According to HSEsol, Cu2RaCl6 in No. 71 (remark: doubtful: it relaxed to a cell whose proportions differ from the given one's by over 8%) has a calculated band-gap energy of 0.00 eV.
According to HSE06, ordered InP0.2Sb0.8 in No. 160 (-1.5% biaxial strain in the (0001) plane) has a density of electronic states g(E) within roughly 0.2 eV on either side of the Fermi level of 0.028 states/eV per atom, a ΔE vs. the undeformed cell of 4.759 meV per atom and an average in-plane stress (σxx + σyy)/2 (tensile > 0) of -1.563 GPa.
At the MACE-MPA-0 (machine-learned potential) level, Li2CaTiO4 in I-42m shows an E_form of -2.84 eV per atom.
According to r2SCAN, Hg2Cd3SSe4 in No. 160 has an E_form of -0.56 eV per atom.